Task: estimate the r2SCAN result for Cl at the W(001)/TiN(001) coincidence interface (most stable solute position, Γ = 1/0.80 atoms/nm², 8:9 interface supercell, twisted by 45°, TiN lattice strained -0.2% and -0.2%) (remark: an idealized interface, with no sites tried inside the TiN).
Answer: shortest Cl-Ti distance from the solute 2.37 Å, shortest Cl-W distance from the solute 2.40 Å, shortest Cl-N distance from the solute 2.81 Å, Bader partial charge of the Cl impurity atom -0.77 e and Voronoi volume of the Cl solute 16.1 Å³